Within PBEsol, tetragonal Ca4Rh2Au2CN (I4/mmm, tetragonal) is found to have a density of states within about 0.2 eV of the Fermi energy of 0.270 states/eV per atom. tetragonal UFe2Si2 (I4/mmm, tetragonal) was studied in PBEsol, where its density of states within about 0.2 eV of the Fermi energy equals 0.800 states/eV per atom, its spin polarisation in the vicinity of the Fermi level equals -9.44 % and its maximum local spin moment equals 0.418 μB. Within PBEsol, tetragonal Pd5Ag2As (I4/mmm, tetragonal) is found to have a density of states within about 0.2 eV of the Fermi energy of 0.493 states/eV per atom. Hf3V2In3 (Immm) was studied in SOGGA, where its density of states within about 0.2 eV of the Fermi energy equals 1.054 states/eV per atom. monoclinic Y4AsP2Se (P2/m, monoclinic) was studied in LDA, where its density of states within about 0.2 eV of the Fermi energy equals 0.199 states/eV per atom. trigonal CoNi3Sn2 (P-3m1, trigonal) (-3.6% biaxial strain parallel to (0001)) was studied in HSE06, where its density of states within about 0.2 eV of the Fermi energy equals 0.428 states/eV per atom, its energy relative to the unstrained structure equals 48.26 meV/atom and its half-trace of the in-plane stress tensor (compression negative) equals -16.52 GPa. Within r2SCAN, tetragonal ZrPd5Ga (P4/mmm, tetragonal) is found to have a density of states within about 0.2 eV of the Fermi energy of 0.164 states/eV per atom, a Voigt–Reuss–Hill shear modulus of 69.21 GPa, a Young's modulus E in the Hill approximation of 182.4 GPa, a C11 of 239.4 GPa, a C12 of 133.4 GPa and a C13 of 129.7 GPa. Within r2SCAN, cubic Sm3InO (Pm-3m, cubic) is found to have a density of states within about 0.2 eV of the Fermi energy of 2.972 states/eV per atom, a spin polarisation in the vicinity of the Fermi level of 74.90 % and a maximum local spin moment of 5.415 μB. Within PBEsol, orthorhombic Co3PdNi2 (Amm2, orthorhombic) is found to have a density of states within about 0.2 eV of the Fermi energy of 0.908 states/eV per atom, a spin polarisation in the vicinity of the Fermi level of -69.14 % and a maximum local spin moment of 1.811 μB. Within r2SCAN, monoclinic Ir2Co2PtAl5 (C2/m, monoclinic) is found to have a density of states within about 0.2 eV of the Fermi energy of 0.310 states/eV per atom. tetragonal Ca2MgHgP4 (I-4m2, tetragonal) was studied in HSE06, where its density of states within about 0.2 eV of the Fermi energy equals 0.087 states/eV per atom. orthorhombic Au6GaBi (Pmm2, orthorhombic) was studied in LDA (VWN), where its density of states within about 0.2 eV of the Fermi energy equals 0.306 states/eV per atom. Within MVS, tetragonal PtTiGeSi (P4mm, tetragonal) is found to have a density of states within about 0.2 eV of the Fermi energy of 0.685 states/eV per atom and an average band velocity magnitude at E_F of 4.069 10⁵ m/s. tetragonal ZrHg2Sb (I-4m2, tetragonal) (-2.4% biaxial strain parallel to (001)) was studied in WC+SOC, where its density of states within about 0.2 eV of the Fermi energy equals 0.459 states/eV per atom and its average band velocity magnitude at E_F equals 4.649 10⁵ m/s. Co7Al (Fm-3m) was studied in v2-sregTM, where its density of states within about 0.2 eV of the Fermi energy equals 0.676 states/eV per atom, its spin polarisation in the vicinity of the Fermi level equals -40.10 % and its maximum local spin moment equals 1.650 μB. tetragonal YRh2InGe (P4/nmm, tetragonal) was studied in r2SCAN, where its density of states within about 0.2 eV of the Fermi energy equals 0.523 states/eV per atom. Within PBEsol, orthorhombic Hf5Ir (Cmmm, orthorhombic) (4 GPa) is found to have a density of states within about 0.2 eV of the Fermi energy of 1.222 states/eV per atom. orthorhombic VRh (Cmmm, orthorhombic) (-3% biaxial strain parallel to (001)) was studied in r2SCAN, where its density of states within about 0.2 eV of the Fermi energy equals 0.560 states/eV per atom, its average band velocity magnitude at E_F equals 2.998 10⁵ m/s, its energy relative to the unstrained structure equals 38.80 meV/atom and its half-trace of the in-plane stress tensor (compression negative) equals -15.32 GPa. ZrFeSi (P4/nmm) (on the lattice of LuFeSi) was studied in HSE06, where its density of states within about 0.2 eV of the Fermi energy equals 0.297 states/eV per atom, its Voigt–Reuss–Hill shear modulus equals 80.04 GPa, its Young's modulus E in the Hill approximation equals 188.4 GPa, its C11 equals 226.5 GPa, its C12 equals 42.61 GPa and its C13 equals 46.59 GPa. Pt2NiCuAl6 (Amm2) was studied in mBEEF, where its density of states within about 0.2 eV of the Fermi energy equals 0.231 states/eV per atom. orthorhombic Mn2FeCo (Imm2, orthorhombic) was studied in PBEsol, where its density of states within about 0.2 eV of the Fermi energy equals 1.247 states/eV per atom, its average band velocity magnitude at E_F equals 2.235 10⁵ m/s, its spin polarisation in the vicinity of the Fermi level equals 34.62 %, its maximum local spin moment equals 2.077 μB, its MAE per atom (> 0 for easy axis) equals 0.036 meV/atom and its MAE density (easy axis if positive) equals 0.537 MJ/m³. Within HSE03, rhombohedral Cu4ZnGa3 (R-3m, rhombohedral) (lattice parameters set to Co4ZnGa3 values) is found to have a density of states within about 0.2 eV of the Fermi energy of 0.164 states/eV per atom. Within LDA, tetragonal MnCoCdSi (P4mm, tetragonal) (+3.6% biaxial strain parallel to (100)) is found to have a density of states within about 0.2 eV of the Fermi energy of 0.439 states/eV per atom, an average band velocity magnitude at E_F of 3.862 10⁵ m/s, a spin polarisation in the vicinity of the Fermi level of -5.35 % and a maximum local spin moment of 2.404 μB. beta-USi2 (P6/mmm) (+1% biaxial strain in the (10-10) plane) was studied in WC, where its density of states within about 0.2 eV of the Fermi energy equals 1.815 states/eV per atom, its average band velocity magnitude at E_F equals 1.732 10⁵ m/s, its spin polarisation in the vicinity of the Fermi level equals 43.65 % and its maximum local spin moment equals 1.282 μB.